Computed values

Compound & Symmetry & Method & Formation energy [eV per atom] \\
\hline
Nb$_{4}$Mo$_{3}$WB$_{4}$ & Cm & PBEsol & -0.56 \\